Computed values

[r2SCAN+rVV10] trigonal Sb₂Te₃ [P-3m1], spin polarisation off: enthalpy of formation = -0.13 eV/atom [observed: Sb2Te3 (rhombohedral, R-3m): formation enthalpy = -56.5 kJ/mol (298 K)]
[LDA] tetragonal Ir₂Nb₂Pr [I4/mmm], compare: mixture (remark: 4f levels left out): calculated LDA band gap = 0.00 eV